| Crystal | Method | Nearest S neighbor distance at the minimum-energy binding site [Å] | Adatom z coordinate at its ground-state site, with the clean surface's topmost atom at z = 0 [Å] | q_Bader at the most stable adsorption site [e] | Adatom spin moment magnitude (Hirshfeld) at the preferred adsorption site [μ_B] |
|---|---|---|---|---|---|
| isolated Co adatom on monolayer WS2 under 3% biaxial tensile strain | r2SCAN+rVV10 | 2.12 | 0.95 | 0.50 | 1.17 |